First-principles data

- AuPd5Mg4 (space group P4/mmm, No. 123): r²SCAN optical absorption per unit volume of a small spherical particle in water between 400 and 700 nm 26 μm²/μm³, optical absorption per unit volume of a small spherical particle in water between 700 and 1350 nm 4.8 μm²/μm³
- C14H30N8O4Pt (space group P-1, No. 2): r²SCAN+rVV10 m_e* 1.60 m_e
- Rh2SrGe2 (space group I4/mmm, No. 139): r²SCAN electric field gradient V_zz at Ge 5.73 ×10²¹ V/m², asymmetry parameter η of the Ge EFG tensor 0.00, size of the Ge NMR quadrupolar coupling C_Q 27.2 MHz, highest zero-field quadrupole resonance frequency of the Ge nuclei 4.53 MHz
- GaCo4Ge3 (space group R3, No. 146): r²SCAN n(Co 3d) per atom summed over filled states 8.0, barycentre of the filled part of the Co 3d band referenced to the Fermi energy -2.29 eV, n(Ga 4s) per atom summed over filled states 1.2, barycentre of the filled part of the Ga 4s band referenced to the Fermi energy -7.47 eV, n(Ga 4p) per atom summed over filled states 2.3, barycentre of the filled part of the Ga 4p band referenced to the Fermi energy -4.94 eV
- MnMoNb4 (space group P4/mmm, No. 123): r²SCAN V/N 16 Å3/atom
- RuZrLiSb (space group F-43m, No. 216): r²SCAN + SOC valence-band spin-splitting energy 0.00 meV, SOC-induced conduction-band spin splitting 0.00 meV, linear spin-splitting coefficient of the conduction band 0.05 eV Å
- MgNa3K3Cl8 (space group R-3m, No. 166): r²SCAN+rVV10 mean atoms-in-molecules (AIM) basin volume for K 20.7 Å³, mean atoms-in-molecules (AIM) basin volume for Na 9.3 Å³, mean atoms-in-molecules (AIM) basin volume for Mg 5.7 Å³, mean atoms-in-molecules (AIM) basin volume for Cl 34.9 Å³
- C4H9NO4S (space group Pc, No. 7): r²SCAN+rVV10 rigidity modulus 9.2 GPa, Young's modulus 23.4 GPa, Poisson's ratio σ 0.27, mass per unit volume 1.59 g/cm³, bulk modulus −V(∂P/∂V) 15.2 GPa, universal elastic anisotropy index 2.0
- Al5PdFeSr (space group Imm2, No. 44): r²SCAN Sr 4d PDOS at E_F (states/eV/Sr atom) 0.23, Fe 3d PDOS at E_F (states/eV/Fe atom) 0.93, Pd 4d PDOS at E_F (states/eV/Pd atom) 0.12, Al 3p PDOS at E_F (states/eV/Al atom) 0.22
- Zr3As (space group P42/n, No. 86): r²SCAN density of states at the Fermi energy 0.68 per eV per atom
- SnRhHo (space group P-62m, No. 189): r²SCAN rigidity modulus 47.3 GPa, Young's modulus 125 GPa, Poisson's ratio σ 0.33, mass per unit volume 10.4 g/cm³, bulk modulus −V(∂P/∂V) 119 GPa, universal elastic anisotropy index 0.43
- Cs2NaMg2H7 (space group I4/mmm): HSE06 calculated minimum vertical gap between the valence and conduction bands 4.05 eV, calculated band-gap energy (incl. SOC) 4.04 eV